DFT results

Si(111) with one H bonded to every outermost Si atom, etch step (*Si)SiH2Cl + H2O(g) → *SiH + SiH2Cl(OH)(g) (H2O breaking the last Si-Si back bond), 1.15 nm² surface cell
functional: r2SCAN+rVV10
remark: not checked against measurements
adsorption energy of the reactant in the initial state, negative when bound: -0.20 eV
E_rxn, isolated reactants to isolated products: -0.70 eV
ΔE_rxn (separated reactants → adsorbed products, before desorption): -0.88 eV
desorption energy of the volatile product: 0.18 eV